Calculated properties

According to r2SCAN+rVV10, N2O adsorbed on GaN(0001), with NH2 on three in four of the top Ga atoms and NH3 on the rest (coverage 0.95 per nm², intact) (remark: not checked against measurements; the slab has an unscreened polarization field) has an Ead (negative values indicate attraction to the surface) of -0.22 eV.
According to rev-vdW-DF2, RhF3 adsorbed on Al/Rh-terminated RhAl(110) precovered with 3.0 Cl per nm² (1.01 nm² cell) (remark: this method missed its lab check on clean surfaces) has an adsorption energy, with more negative values meaning stronger binding of -5.74 eV.
According to r2SCAN+rVV10//rev-vdW-DF2, SiH2I2 on CH3CH(CH3)O-covered C54 TiSi2(111) (Si-terminated, initially 4.4 CH3CH(CH3)O/nm²) (in-plane cell area 1.36 nm²) (remark: the same calculation in rev-vdW-DF2 missed its lab check on clean surfaces; the surface itself rearranges; the layer rearranges into a lower form than its reference; an adsorbed state may be short-lived; the search may have missed a lower arrangement of the layer) has an adsorption energy, with more negative values meaning stronger binding of -0.36 eV.
According to r2SCAN+rVV10//rev-vdW-DF2, CH3* on Si-terminated tetragonal WSi2(112) precovered with 14.5 Si*/nm² (in-plane cell area 1.24 nm²) (remark: the same calculation in rev-vdW-DF2 missed its lab check on clean surfaces; the surface itself rearranges; an adsorbed state may be short-lived; the search may have missed a lower arrangement of the layer) has an adsorption energy, with more negative values meaning stronger binding of -3.08 eV and an E_ads − E_ads(clean surface), positive if weaker of -0.21 eV.
At the optB88-vdW//rev-vdW-DF2 level, HCHO on CH2CHCHCH2-precovered Ru(0001) (2.0 CH2CHCHCH2/nm²) (in-plane cell area 1.02 nm²) (remark: the same calculation in rev-vdW-DF2 missed its lab check on clean surfaces) shows an adsorption energy, with more negative values meaning stronger binding of -1.47 eV and an E_ads − E_ads(clean surface), positive if weaker of -0.11 eV.
According to r2SCAN+rVV10//rev-vdW-DF2, MoO2I2 on CO-precovered Mo(321) (7.2 CO/nm²) (in-plane cell area 1.11 nm²) (remark: the same calculation in rev-vdW-DF2 missed its lab check on clean surfaces; the layer rearranges into a higher form than its reference, and a lower one may exist; it may split as it lands) has an adsorption energy, with more negative values meaning stronger binding of -5.04 eV and an E_ads − E_ads(clean surface), positive if weaker of 2.77 eV.
At the RPBE//rev-vdW-DF2 level, adsorbed atomic I on Si-terminated TaSi2(10-12) precovered with CH3 at 7.9 × 10¹⁴ cm⁻² (in-plane cell area 1.53 nm²) (remark: the same calculation in rev-vdW-DF2 missed its lab check on clean surfaces; the surface itself rearranges; an adsorbed state may be short-lived; the layer has a lower arrangement that the search missed) shows an adsorption energy, with more negative values meaning stronger binding of -1.40 eV and an E_ads − E_ads(clean surface), positive if weaker of 0.64 eV.
According to RPBE//rev-vdW-DF2, atomic Cl adsorbed on Ru/Si-terminated CsCl-type RuSi(110) precovered with 12.3 F per nm² (0.97 nm² cell) (remark: the same calculation in rev-vdW-DF2 missed its lab check on clean surfaces; the surface itself rearranges; the layer rearranges into a lower form than its reference; the layer has a lower arrangement that the search missed; may include a further rebuilding of the surface) has an adsorption energy, with more negative values meaning stronger binding of -2.19 eV.
According to RPBE//rev-vdW-DF2, CO adsorbed on the mixed aluminum/cobalt-terminated (110) face of CoAl already covered with 5.5 AlCl species per square nanometer (in-plane cell area 0.91 nm²) (remark: the same calculation in rev-vdW-DF2 missed its lab check on clean surfaces) has an adsorption energy, with more negative values meaning stronger binding of -1.73 eV and an E_ads − E_ads(clean surface), positive if weaker of 0.17 eV.
According to ωB97M-V//r2SCAN+rVV10, pyridine adsorbed on Si(100)-(2×1), with one Br on each dimer atom (adsorbed as the whole molecule, 0.85 per square nanometre) (remark: not checked against measurements) has an Ead (negative values indicate attraction to the surface) of -0.39 eV.
According to optB88-vdW//rev-vdW-DF2, CH2NCCH on the (001) face of Al/Cu-terminated η2-CuAl in the b < c < a setting (remark: the same calculation in rev-vdW-DF2 missed its lab check) has an adsorption energy, with more negative values meaning stronger binding of -3.62 eV and a reaction energy to form it from the gases CH4, NH3 and H2 of 3.51 eV.
At the RPBE-D3//r2SCAN+rVV10 level, octafluorocyclobutane adsorbed on fluorinated wurtzite ZnO(10-10), with 11.9 F per nm² (adsorbed as the whole molecule, 0.75 per square nanometre) (remark: not checked against measurements; the surface is metastable, as it has a lower form) shows an Ead (negative values indicate attraction to the surface) of -0.21 eV.
According to r2SCAN+rVV10, adsorbed C2H4 on an unsupported WS2 monolayer (adsorbed as the whole molecule, 0.72 per square nanometre) (remark: not checked against measurements) has an Ead (negative values indicate attraction to the surface) of -0.19 eV.
At the optB88-vdW//rev-vdW-DF2 level, Rh(acac)(cod) adsorbed on Rh(211) precovered with 11.2 B per nm² (1.78 nm² cell, acac: acetylacetonate, cod: 1,5-cyclooctadiene) (remark: the same calculation in rev-vdW-DF2 missed its lab check on clean surfaces; the surface itself rearranges) shows an adsorption energy, with more negative values meaning stronger binding of -3.11 eV.
At the HSE06-D3//r2SCAN+rVV10 level, SiH3(NiPr2) adsorbed on the hydroxylated monoclinic HfO2 (001) surface (7.6 bridging OH/nm²) (adsorbed as the whole molecule, 0.95 per square nanometre) (remark: not checked against measurements) shows an Ead (negative values indicate attraction to the surface) of -1.26 eV.
According to r2SCAN+rVV10//rev-vdW-DF2, Co(iPr-amd)2 adsorbed on Si-terminated CoSi2(111) precovered with 2.0 N(CH3)2 per nm² (1.49 nm² cell, iPr-amd: N,N'-diisopropylacetamidinate) (remark: the same calculation in rev-vdW-DF2 missed its lab check on clean surfaces; may be bound too weakly, as this method favours another spin) has an adsorption energy, with more negative values meaning stronger binding of -0.99 eV.
According to rev-vdW-DF2, CoCp2 adsorbed on bare Pd(111) (adsorbed as the whole molecule, 0.95 per square nanometre) (remark: the same calculation in r2SCAN+rVV10 missed its lab check; partly dissociated, with a bond stretched by over 18%) has an Ead (negative values indicate attraction to the surface) of -1.87 eV.
At the ωB97M-V//r2SCAN+rVV10 level, HBr adsorbed on Ge(110), with one H on each top Ge atom (coverage 0.74 per nm², intact) (remark: not checked against measurements) shows an Ead (negative values indicate attraction to the surface) of -0.14 eV.
At the optB88-vdW//rev-vdW-DF2 level, PF3* on tetragonal MoSi2(110) (Mo/Si termination) (remark: the same calculation in rev-vdW-DF2 missed its lab check) shows an adsorption energy, with more negative values meaning stronger binding of -1.74 eV and a reaction energy to form it from the gases HF, PH3 and H2 of -3.28 eV.
At the rev-vdW-DF2 level, SiCl2I2 adsorbed on Ni/Si-terminated NiSi(010) (axes b < a < c) (remark: this method missed its lab check) shows an adsorption energy, with more negative values meaning stronger binding of -0.86 eV and a formation energy (gas-phase reference states: HCl, SiH4, HI, H2) of -3.73 eV.
At the HSE06-D3//r2SCAN+rVV10 level, HfCp(NMe2)3 adsorbed on hydroxylated β-Ga2O3(010), with 5.8 terminal OH and 5.8 bridging OH per nm² (adsorbed as the whole molecule, 0.73 per square nanometre) (remark: not checked against measurements; at best metastable, as a reacted form is lower in r2SCAN+rVV10) shows an Ead (negative values indicate attraction to the surface) of -1.27 eV.
According to r2SCAN+rVV10, InMe3 adsorbed on hydroxylated tetragonal SrTiO3(001), SrO-ended, with 3.3 OH that bridge two Sr and 3.3 lattice OH per nm² (coverage 0.83 per nm², intact) (remark: not checked against measurements; the real surface's reconstruction is left out; the surface is metastable, as it has a lower form; a bond of the surface opens) has an Ead (negative values indicate attraction to the surface) of -1.77 eV.
At the r2SCAN+rVV10 level, SiH3(NMe2) adsorbed on fluorinated bixbyite Y2O3(111), with 9.3 F per nm² (adsorbed as the whole molecule, 0.52 per square nanometre) (remark: not checked against measurements; one of several forms of this termination) shows an Ead (negative values indicate attraction to the surface) of -1.16 eV.
At the rev-vdW-DF2//r2SCAN+rVV10 level, SiMe2(NMe2)2 adsorbed on fluorinated rutile SnO2(110), with 4.7 terminal F and 4.7 bridging F per nm² (adsorbed as the whole molecule, 0.78 per square nanometre) (remark: not checked against measurements; the gap nearly closes, so it's sensitive to the cell and method; depends on the slab's thickness) shows an Ead (negative values indicate attraction to the surface) of -1.88 eV.
According to HSE06-D3//r2SCAN+rVV10, WF6 adsorbed on hydroxylated α-Al2O3(0001), with 5.1 terminal OH and 5.1 bridging OH per nm² (coverage 0.73 per nm², intact) (remark: not checked against measurements; at best metastable, as a reacted form is lower in r2SCAN+rVV10) has an Ead (negative values indicate attraction to the surface) of -1.04 eV.
At the HSE06-D3//r2SCAN+rVV10 level, AlMe2(OiPr) adsorbed on bare β-Si3N4(0001) (adsorbed as the whole molecule, 0.67 per square nanometre) (remark: not checked against measurements; counts from the monomer, though the vapour can be largely dimers; the surface is metastable, as it has a lower form; at best metastable, as a reacted form is lower in r2SCAN+rVV10) shows an Ead (negative values indicate attraction to the surface) of -5.62 eV.
According to rev-vdW-DF2, SiCl4 adsorbed on Si-terminated IrSi(011) (axes b < a < c) precovered with 2.5 CH2CHCH2 per nm² (in-plane cell area 1.57 nm²) (remark: this method missed its lab check on clean surfaces) has an adsorption energy, with more negative values meaning stronger binding of -0.39 eV and an E_ads − E_ads(clean surface), positive if weaker of 0.04 eV.
At the r2SCAN+rVV10//rev-vdW-DF2 level, AlH(CH3)2 adsorbed on the mixed aluminum/iridium-terminated (110) face of IrAl already covered with 2.9 CH2CHCH2 species per square nanometer (in-plane cell area 1.02 nm²) (remark: the same calculation in rev-vdW-DF2 missed its lab check on clean surfaces) shows an adsorption energy, with more negative values meaning stronger binding of -3.30 eV.
At the vdW-DF2 level, CoCp2 adsorbed on bare Pt(111) (coverage 0.94 per nm², intact) (remark: the same calculation in r2SCAN+rVV10 missed its lab check; partly dissociated, with a bond stretched by over 18%) shows an Ead (negative values indicate attraction to the surface) of -1.22 eV.
According to optB88-vdW//rev-vdW-DF2, cyclo[CH2CH2CH2CH2CH2] adsorbed on Si/Ti-terminated Ti5Si3(0001) (remark: the same calculation in rev-vdW-DF2 missed its lab check; the program warned about an electronic state) has an adsorption energy, with more negative values meaning stronger binding of -0.63 eV and an E_f (vs. CH4(g), H2(g)) of 2.85 eV.
At the rev-vdW-DF2 level, CH3OH on CO-precovered Ir(111) (3.9 CO/nm²) (in-plane cell area 1.03 nm²) (remark: this method missed its lab check on clean surfaces) shows an adsorption energy, with more negative values meaning stronger binding of -0.58 eV and an E_ads − E_ads(clean surface), positive if weaker of 0.12 eV.
At the RPBE-D3//r2SCAN+rVV10 level, acetic acid adsorbed on zinc-blende ZnS(110), with one H2S for each top Zn, a third of them split into SH and H (adsorbed as the whole molecule, 0.82 per square nanometre) (remark: not checked against measurements) shows an Ead (negative values indicate attraction to the surface) of -0.56 eV.